Calculated properties

Crystal; Space group; Case; Functional; E_vac − EF [eV]
CaLa₂Ag₆; P6/mmm, No. 191; (101̄0) facet, 7.1 Å slab; vdW-DF-cx; 3.23